Simulation summary

1. Sc5Hf3N8 (R-3m), B substituting for N (next to 3 Hf and 3 Sc), 1 in 16: DFT-r2SCAN density of states N(E) averaged over approximately EF ± 0.4 eV 0.163 states/eV per atom
2. LaAgSb₂ (No. 129): rev-vdW-DF2 (remark: doubtful) density of states N(E) averaged over approximately EF ± 0.4 eV 0.267 states/eV per atom
3. CaIr₄Zn₈ (No. 139): DFT-r2SCAN density of states N(E) averaged over approximately EF ± 0.4 eV 0.350 states/eV per atom
4. CaAg₂GeF₈ (No. 65), neutral antisite germanium on the silver sublattice (Ge_Ag), periodic cell with 24 atoms: DFT-r2SCAN average outward breathing displacement of the defect's nearest neighbours -0.227 angstrom, maximum host-atom displacement 0.597 angstrom